At the HSE06 with independent particles level, Zn2SiO4 (I-42d) shows an Abbe number ν_d calculated with HSE06 bands of 53.0, a HSE06 high-frequency dielectric constant in the independent-particle approximation of 2.90 and an α_HSE06(193 nm) of 12.01 per μm.